Computed values

- Pb4SSeTe2 (R-3m, no. 166), neutral Te-on-Pb antisite (next to 3 Se and 3 Te), 32-atom host supercell, chemical potentials taken from the elemental phases: HSE06 hybrid DFT (remark: doubtful: it includes the strain energy of another functional's geometry) E_form 2.1 eV
- AlLaO8Ta2 (Cm, no. 8): GGA-PBEsol enthalpy of formation -3.0 eV atom⁻¹
- Bi2SSb2Te5, neutral missing Bi atom (next to 2 S and 4 Te) in a sheet, 20-atom host supercell: r2SCAN meta-GGA (remark: doubtful: the moment doesn't fit the electron count, so bands are partly filled on this k-mesh) total magnetization of the cell 0.778 μB, largest local magnetic moment (spin contribution) 0.097 μB
- orthorhombic CuGeO3 (Pmma), B substituting for Ge, 1 in 8: rVV10 (remark: not the ground state) calculated ε(lowest unoccupied) − ε(highest occupied) 0.000 eV